Relaxed structures from a DFT study of Ti(CH3)Cl2 adsorbed on N/Ti-terminated TiN(100)

They can include metastable forms and reference structures, such as a clean host or a free molecule. Learned potentials proposed many of the starting structures, and made any amorphous part.

A slab (CCl2H3N48Ti49), relaxed in rev-vdW-DF2 with the first 48 atoms held:
103
Lattice="10.7848 0 0 -4.148 9.9552 0 0 0 25" pbc="T T F"
N 0.01 0 6
Ti 2.084 0.415 6
N 4.158 0.83 6
Ti 6.232 1.244 6
N 8.306 1.659 6
Ti -0.405 2.074 6
N 1.669 2.489 6
Ti 3.743 2.904 6
N 5.817 3.318 6
Ti 7.891 3.733 6
N -0.82 4.148 6
Ti 1.254 4.563 6
N 3.328 4.978 6
Ti 5.402 5.392 6
N 7.476 5.807 6
Ti -1.234 6.222 6
N 0.84 6.637 6
Ti 2.914 7.052 6
N 4.988 7.466 6
Ti 7.062 7.881 6
N -1.649 8.296 6
Ti 0.425 8.711 6
N 2.499 9.126 6
Ti 4.573 9.54 6
Ti 0.01 0 8.115
N 2.084 0.415 8.115
Ti 4.158 0.83 8.115
N 6.232 1.244 8.115
Ti 8.306 1.659 8.115
N -0.405 2.074 8.115
Ti 1.669 2.489 8.115
N 3.743 2.904 8.115
Ti 5.817 3.318 8.115
N 7.891 3.733 8.115
Ti -0.82 4.148 8.115
N 1.254 4.563 8.115
Ti 3.328 4.978 8.115
N 5.402 5.392 8.115
Ti 7.476 5.807 8.115
N -1.234 6.222 8.115
Ti 0.84 6.637 8.115
N 2.914 7.052 8.115
Ti 4.988 7.466 8.115
N 7.062 7.881 8.115
Ti -1.649 8.296 8.115
N 0.425 8.711 8.115
Ti 2.499 9.126 8.115
N 4.573 9.54 8.115
Ti 2.086 0.398 10.223
N 4.158 0.831 10.236
Ti 6.233 1.24 10.209
N 8.306 1.662 10.242
Ti -0.406 2.097 10.225
N 1.668 2.485 10.238
Ti 3.736 2.9 10.207
N 5.82 3.318 10.237
Ti 7.909 3.761 10.239
Ti 1.224 4.562 10.214
N 3.329 4.977 10.236
Ti 5.427 5.403 10.22
Ti 2.915 7.055 10.209
N 4.993 7.468 10.236
Ti 7.085 7.856 10.241
Ti 0.41 8.708 10.217
N 2.499 9.127 10.235
Ti 4.577 9.535 10.208
N -4.137 9.954 10.243
N -0.822 4.154 10.258
N 7.481 5.808 10.255
N 0.832 6.635 10.251
N -1.649 8.29 10.259
Ti -1.255 6.215 10.373
Ti 10.78 0.006 12.231
Ti 4.172 0.839 12.226
Ti 8.293 1.65 12.232
Ti 1.687 2.481 12.226
Ti 5.808 3.293 12.221
Ti 3.331 4.962 12.218
Ti 0.921 6.657 12.242
Ti 4.969 7.485 12.223
Ti 2.502 9.143 12.224
Ti -0.789 4.075 12.333
N 1.277 4.564 12.345
N 5.36 5.382 12.334
Ti -1.644 8.378 12.332
N 0.447 8.721 12.346
N 2.083 0.439 12.363
N 6.232 1.243 12.38
N -0.4 2.049 12.363
N 3.745 2.903 12.377
N 7.874 3.706 12.377
Ti 7.41 5.791 12.362
N -1.234 6.224 12.448
N 2.916 7.054 12.379
N 7.039 7.898 12.375
N 4.57 9.543 12.376
H 6.351 5.568 14.281
Ti -1.461 6.176 14.379
C 7.293 5.782 14.822
Cl -0.487 4.168 14.996
Cl -1.32 8.403 14.999
H 7.091 6.676 15.438
H 7.462 4.91 15.48

A slab (CCl2H3N48Ti49), relaxed in rev-vdW-DF2 with the first 48 atoms held:
103
Lattice="10.7848 0 0 -4.148 9.9552 0 0 0 25" pbc="T T F"
N 0.01 0 6
Ti 2.084 0.415 6
N 4.158 0.83 6
Ti 6.232 1.244 6
N 8.306 1.659 6
Ti -0.405 2.074 6
N 1.669 2.489 6
Ti 3.743 2.904 6
N 5.817 3.318 6
Ti 7.891 3.733 6
N -0.82 4.148 6
Ti 1.254 4.563 6
N 3.328 4.978 6
Ti 5.402 5.392 6
N 7.476 5.807 6
Ti -1.234 6.222 6
N 0.84 6.637 6
Ti 2.914 7.052 6
N 4.988 7.466 6
Ti 7.062 7.881 6
N -1.649 8.296 6
Ti 0.425 8.711 6
N 2.499 9.126 6
Ti 4.573 9.54 6
Ti 0.01 0 8.115
N 2.084 0.415 8.115
Ti 4.158 0.83 8.115
N 6.232 1.244 8.115
Ti 8.306 1.659 8.115
N -0.405 2.074 8.115
Ti 1.669 2.489 8.115
N 3.743 2.904 8.115
Ti 5.817 3.318 8.115
N 7.891 3.733 8.115
Ti -0.82 4.148 8.115
N 1.254 4.563 8.115
Ti 3.328 4.978 8.115
N 5.402 5.392 8.115
Ti 7.476 5.807 8.115
N -1.234 6.222 8.115
Ti 0.84 6.637 8.115
N 2.914 7.052 8.115
Ti 4.988 7.466 8.115
N 7.062 7.881 8.115
Ti -1.649 8.296 8.115
N 0.425 8.711 8.115
Ti 2.499 9.126 8.115
N 4.573 9.54 8.115
N 0.009 0.006 10.236
Ti 2.078 0.417 10.208
N 4.161 0.83 10.242
Ti 6.251 1.272 10.239
Ti -0.437 2.086 10.241
N 1.668 2.489 10.243
Ti 3.765 2.911 10.225
Ti 1.239 4.558 10.223
N 3.326 4.975 10.238
Ti 5.413 5.364 10.214
Ti -1.231 6.208 10.217
N 0.841 6.637 10.236
Ti 2.913 7.043 10.208
N 4.986 7.467 10.236
Ti 7.064 7.884 10.209
N -1.648 8.297 10.235
Ti 0.42 8.71 10.209
N 2.497 9.128 10.237
Ti 4.573 9.568 10.22
N 8.305 1.664 10.255
N 5.824 3.319 10.258
N -0.825 4.146 10.259
N 7.478 5.8 10.251
Ti 7.893 3.711 10.373
Ti 4.155 0.814 12.232
Ti 1.68 2.477 12.231
Ti 3.314 4.991 12.226
Ti 7.464 5.89 12.242
Ti 0.843 6.653 12.226
Ti 4.973 7.463 12.218
Ti -1.635 8.306 12.224
Ti 2.479 9.107 12.221
Ti -4.113 9.945 12.223
Ti 5.737 3.319 12.333
Ti -0.746 4.184 12.332
N 5.395 5.414 12.344
N -1.233 6.246 12.347
N 4.579 9.497 12.334
N 2.088 0.413 12.376
N 6.214 1.218 12.377
Ti 8.317 1.591 12.362
N -0.38 2.06 12.375
N 3.718 2.898 12.363
N 7.893 3.734 12.448
N 1.277 4.571 12.363
N 2.913 7.053 12.377
N 7.063 7.885 12.38
N 0.423 8.71 12.38
H 8.542 0.532 14.281
Ti 7.936 3.505 14.38
C 8.342 1.477 14.822
Cl 5.708 3.638 14.996
Cl -0.846 4.488 14.999
H 7.457 1.279 15.454
H 9.224 1.646 15.466
